Q: What does DFT (PBE) give for CsLaTiO4 [P4/nmm]?
A: The computed minimum direct band gap is 2.14 eV.

Task: estimate the r2SCAN+U result for MnOs2O6 [C2/m].
Answer: calculated density 8.92 g/cc

Q: What does r2SCAN+U+rVV10 give for FeF4 [P42/mnm]?
A: The computed minimum direct band gap is 1.23 eV.

Task: estimate the BEEF-vdW result for Li2SiTeO6 [R3] (compare: mixture).
Answer: E_f (BEEF-vdW) -1.871 eV per atom, Bayesian error estimate for the energy of formation (BEEF-vdW) 0.176 eV per atom, spread in the energy relative to the mixture of competing phases 27 meV/atom and fraction of the ensemble in which it is lower in energy than the mixture of competing phases 1 %